Computed values

CsAsF6 in R-3m by r²SCAN => cell volume per atom 17.8 Å3/atom
LiMgNiScO4 in P4/mmm by r2SCAN+U => cell volume per atom 9.4 Å3/atom
Bi2PtIr2Te4 (bismuth platinum iridium telluride) in P-3m1 by r2SCAN+rVV10 => cell volume per atom 25.0 Å3/atom
Ti-Pd-In compound TiPd4In3 in Pmmn by r²SCAN => cell volume per atom 16.9 Å3/atom
LiIn3Al2As4Te2 in P-4m2 by r2SCAN+rVV10 => cell volume per atom 27.5 Å3/atom
NaSiSe2 in P2/c by r2SCAN+rVV10 => cell volume per atom 25.3 Å3/atom
Bi7O8(SO4)3 in P1 by r²SCAN => cell volume per atom 13.2 Å3/atom
Tl2In32Se15S31 in Pm by HSE06 => cell volume per atom 31.4 Å3/atom